formula & case & theory & remark & result \\
\hline
the reaction SiI3CH3* → CH3* + SiI3* on Si-terminated C49-TiSi2(021) (axes a < c < b) & - & harmonic transition-state theory on rev-vdW-DF2 & this method missed its lab check on barriers; the surface itself rearranges; an adsorbate has partly split; a lower path, on which other bonds change too, may exist; only an estimate, as no saddle converged & log10(k$_{rev}$/s⁻¹) at 300 °C, per site at unit coverages -2.5 \\
conversion of adsorbed CH$_3$C(O)O and adsorbed oxygen into adsorbed CH$_2$C(O)O and adsorbed OH on Ir(100) & - & harmonic transition-state theory on RPBE//rev-vdW-DF2 & the barrier may be too low, as DFT didn't follow the whole path & log10(k$_{rev}$/s⁻¹) at 300 °C, per site at unit coverages 4.7 \\
Al-to-Ru ligand transfer on Al/Ru-terminated RuAl(110) (Al(CH$_3$CH(CH$_2$)CH$_3$)3Cl* + RuCl(CO)$_3$* → Al(CH$_3$CH(CH$_2$)CH$_3$)2Cl* + Ru(CH$_3$CH(CH$_2$)CH$_3$)Cl(CO)$_3$*) & - & harmonic transition-state theory on r²SCAN+rVV10//rev-vdW-DF2 & the same calculation in rev-vdW-DF2 missed its lab check on barriers; a ligand is bound by another atom than usual; a much lower path may exist; the slab's lower magnetic state isn't used & log10(k$_{rev}$/s⁻¹) at 300 °C, per site at unit coverages -15.7 \\
CH$_3$OH(a) → CH$_3$(a) + OH(a) on Rh(211) precovered with 9.4 × 10¹⁴ CO/cm² & cell cross-section 1.07 nm^2 & harmonic transition-state theory on r²SCAN+rVV10//rev-vdW-DF2 & the same calculation in rev-vdW-DF2 missed its lab check on clean surfaces' barriers; the layer rearranges into a higher form than its reference, and a lower one may exist; the slab's lower magnetic state isn't used & log10(k$_{rev}$/s⁻¹) at 300 °C, per site at unit coverages -2.4 \\
the reaction CH* → C* + H* on Si/Ti-terminated Ti5Si3(0001) & - & harmonic transition-state theory on optB88-vdW//rev-vdW-DF2 & the same calculation in rev-vdW-DF2 missed its lab check on barriers; the program warned about an electronic state; an adsorbed atom has sunk below the surface & log10(k$_{rev}$/s⁻¹) at 300 °C, per site at unit coverages -21.0 \\
decomposition of surface-bound Ti(CH$_3$)Cl$_3$ to surface-bound TiCl$_3$ and CH$_3$ on aluminum-terminated Al$_3$Ti(110) & - & harmonic transition-state theory on r²SCAN+rVV10//rev-vdW-DF2 & the same calculation in rev-vdW-DF2 missed its lab check on barriers; may include the slab's own magnetism; the program warned about an electronic state & log10(k$_{rev}$/s⁻¹) at 300 °C, per site at unit coverages 10.0 \\
the reaction H2* + F* → HF* + H* on Al/Rh-terminated RhAl(110) precovered with 9.9 F per nm² & 1.01 nm² cell & harmonic transition-state theory on r²SCAN+rVV10//rev-vdW-DF2 & the same calculation in rev-vdW-DF2 missed its lab check on clean surfaces' barriers; the surface itself rearranges; the layer rearranges into a lower form than its reference; the layer has a lower arrangement that the search missed; the barrier may be too high, as the path starts above the reactants' lowest state; the search may have missed a lower arrangement of the layer; may include a further rebuilding of the surface; only an estimate, as no saddle converged & log10(k$_{rev}$/s⁻¹) at 300 °C, per site at unit coverages 4.9 \\
reaction SiH$_2$I$_2$* → SiH$_2$I* + I* on Si-terminated CoSi$_2$(111) precovered with 1.3 iPr-amd per nm² & 1.49 nm² cell, iPr-amd: N,N'-diisopropylacetamidinate & harmonic transition-state theory on RPBE//rev-vdW-DF2 & - & log10(k$_{rev}$/s⁻¹) at 300 °C, per site at unit coverages -1.8; decadic logarithm of the reactive sticking coefficient at 300 °C in the absence of blocking by the layer -21.0 \\
ligand dissociation AlH(acac)* → acac* + AlH* on the (111) facet of Pt & acac: acetylacetonate & harmonic transition-state theory on RPBE//rev-vdW-DF2 & DFT didn't follow the whole path & log10(k$_{rev}$/s⁻¹) at 300 °C, per site at unit coverages 13.0 \\
bond-breaking step CH$_3$CH$_2$I* → C$_2$H$_5$* + I* on fluorine-precovered ruthenium (0001), 11.8 F nm⁻² & cell cross-section 1.02 nm^2 & harmonic transition-state theory on optB88-vdW//rev-vdW-DF2 & the same calculation in rev-vdW-DF2 missed its lab check on clean surfaces' barriers; the layer rearranges into a higher form than its reference, and a lower one may exist; the barrier may be far too high, as the path may not begin at the reactant's lowest pose; only an estimate, as no saddle converged & log10(k$_{rev}$/s⁻¹) at 300 °C, per site at unit coverages 0.4 \\
bond scission CH$_3$* → CH$_2$* + H* on Ni/Si-terminated NiSi(111) bearing 5.2 coadsorbed CH$_3$ per nm² & cell cross-section 1.16 nm^2 & harmonic transition-state theory on optB88-vdW//rev-vdW-DF2 & the same calculation in rev-vdW-DF2 missed its lab check on clean surfaces' barriers; the layer rearranges into a higher form than its reference, and a lower one may exist & log10(k$_{rev}$/s⁻¹) at 300 °C, per site at unit coverages 9.6 \\
bond-breaking step NH$_3$* → NH$_2$* + hydrogen adatom on molybdenum (321) with a preadsorbed (CH$_3$)$_3$CN density of 3.0 nm⁻² & cell cross-section 1.67 nm^2 & harmonic transition-state theory on rev-vdW-DF2 & this method missed its lab check on clean surfaces' barriers; the layer has a lower arrangement that the search missed; counts from the reactant's rearranged layer; the top may be too high, as its layer is in a higher form than the reactant's; the search may have missed a lower arrangement of the layer & log10(k$_{rev}$/s⁻¹) at 300 °C, per site at unit coverages -4.7 \\
reaction SiH3CH3* → CH3* + SiH3* on Si-terminated PtSi(011) (axes b < a < c) precovered with 6.3 Cl per nm² & cell cross-section 1.58 nm^2 & harmonic transition-state theory on RPBE//rev-vdW-DF2 & the surface itself rearranges; only an estimate, as no saddle converged & log10(k$_{rev}$/s⁻¹) at 300 °C, per site at unit coverages -2.5 \\
SiH$_3$Cl* → SiH$_3$* + Cl* step on Si-terminated Mo$_3$Si(110) at a N(CH$_3$)$_2$ precoverage of 3.7 nm⁻² & cell cross-section 1.35 nm^2 & harmonic transition-state theory on RPBE//rev-vdW-DF2 & the layer rearranges into a higher form than its reference, and a lower one may exist; the search may have missed a lower arrangement of the layer & log10(k$_{rev}$/s⁻¹) at 300 °C, per site at unit coverages 13.1; decadic logarithm of the reactive sticking coefficient at 300 °C in the absence of blocking by the layer -9.8 \\
elementary step AlH(CH$_3$)$_2$(ads) + CuI(ads) → AlH(CH$_3$)$_2$I(ads) + Cu(ads) on θ-CuAl$_2$(101) (Al/Cu termination) & - & harmonic transition-state theory on optB88-vdW//rev-vdW-DF2 & the same calculation in rev-vdW-DF2 missed its lab check on barriers; a bond is so stretched that an adsorbate may be little more than its pieces & log10(k$_{rev}$/s⁻¹) at 300 °C, per site at unit coverages 7.7 \\
SiHCl$_3$* → SiHCl$_2$* + Cl* on I-precovered, Si-terminated NbSi$_2$(10$\bar{1}$2) (5.2 I/nm²) & cell cross-section 1.53 nm^2 & harmonic transition-state theory on optB88-vdW//rev-vdW-DF2 & the same calculation in rev-vdW-DF2 missed its lab check on clean surfaces' barriers & log10(k$_{rev}$/s⁻¹) at 300 °C, per site at unit coverages -7.3; decadic logarithm of the reactive sticking coefficient at 300 °C in the absence of blocking by the layer -13.5 \\